cubic ZnMg3Te4 [P-43m]
functional: r2SCAN+rVV10
enthalpy of formation: -0.9 eV/atom